Simulation summary

| Formula | Functional | Remark | Electronic reaction energy [eV] | Reaction free energy with each gas at 1 bar (200 °C) [eV] | Reaction free energy with each gas at 1 bar (300 °C) [eV] | Reaction free energy with each gas at 1 bar (400 °C) [eV] |
|---|---|---|---|---|---|---|
| reaction IrCp(CO)2(g) + 15/2 H2(g) → Ir(s) + 2 CO(g) + 5 CH4(g) | rev-vdW-DF2 | this method missed its lab check, putting depositions too far uphill | -4.83 | -3.31 | -3.21 | -3.08 |
| reaction TiF4(g) + 5/2 [AlI3]2(g) + 13/2 H2(g) → Al3Ti(s) + 2 AlF2I(g) + 13 HI(g) | optB88-vdW//rev-vdW-DF2 | this method missed its lab check, putting depositions too far uphill | 14.35 | 10.21 | 9.45 | 8.70 |